crystal, symmetry, theory, volume per atom [Å3/atom]
WVSi2, P4mm, PBEsol, 13.2
Sc4GeO8, C2/m, PBEsol, 11.8